First-principles data

Ag2Cu3Al8 in Cmmm, neutral Al vacancy (11-fold site), 26-atom cell, from the pure elements
functional: LDA
remark: doubtful: it includes the strain energy of another functional's geometry
formation energy: 0.6 eV

InGa6P2As5 in No. 44, neutral Cu interstitial (Cu_i), 28-atom cell, chemical potentials of the pure elements
functional: r2SCAN+D4
formation energy: 2.3 eV

Hf4VC5 in R-3m, neutral Hf vacancy (site 1 of 2), 30-atom cell, from the pure elements
functional: MACE-MPA-0 (machine-learned potential)
formation energy: 7.7 eV

MgZr3C2 in No. 194, neutral native C interstitial (C_i), 36-atom cell, chemical potentials of the pure elements
functional: PET-MAD-S 1.6 (machine-learned potential)
formation energy: -0.1 eV

Pd5Au2Cu in No. 55, neutral missing Cu atom (VCu), 32-atom cell, chemical potentials of the pure elements
functional: optB88-vdW
remark: doubtful: it includes the strain energy of another functional's geometry
formation energy: 1.3 eV

In6GaP6Sb in No. 8, neutral Ga-on-In antisite defect (GaIn) (site 1 of 6), 42-atom cell, chemical potentials of the pure elements
functional: SCAN+rVV10
remark: doubtful: it includes the strain energy of another functional's geometry
formation energy: 0.0 eV

Al8NP7 in No. 115, neutral native P interstitial (P_i), 64-atom cell, chemical potentials of the pure elements
functional: LDA
remark: doubtful: it includes the strain energy of another functional's geometry
formation energy: 2.5 eV

Ti5Co in No. 194, neutral missing Co atom (VCo), 36-atom supercell, Ti-rich conditions
functional: r²SCAN
formation energy: 1.2 eV

Ga5AlN5As in Cm, neutral As-on-Ga antisite (site 5 of 5), 36-atom cell, from the pure elements
functional: r²SCAN
formation energy: 2.9 eV

InCuGa2O4 in No. 12, neutral missing Cu atom (VCu), 32-atom cell, chemical potentials of the pure elements
functional: LDA
remark: doubtful: it includes the strain energy of another functional's geometry
formation energy: 0.3 eV

CaCu2Sb2O4Se2 in No. 139, neutral missing Cu atom (VCu), 44-atom cell, chemical potentials of the pure elements
functional: r2SCAN+D3(BJ)
formation energy: 1.2 eV

MoNCl3 in No. 2, neutral missing N atom (VN) (site 2 of 2), 40-atom cell, chemical potentials of the pure elements
functional: HSE06
remark: doubtful: it includes the strain energy of another functional's geometry
formation energy: 0.4 eV

SrTaNO2 in No. 99, neutral missing Sr atom (VSr), 30-atom cell, chemical potentials of the pure elements
functional: PBEsol
formation energy: 7.0 eV

ZnMoN2 in P63mc, neutral Zn-on-Mo antisite, 32-atom cell, from the pure elements
functional: PET-OMat-S (machine-learned potential)
formation energy: 5.0 eV

Pb5S2SeTe2 in C2/m, neutral Te vacancy, 30-atom cell, from the pure elements
functional: PBEsol
remark: doubtful
formation energy: 1.6 eV

TiTe in No. 109, neutral native Te interstitial (Te_i), 36-atom supercell, Te-rich conditions
functional: PBEsol
formation energy: 5.4 eV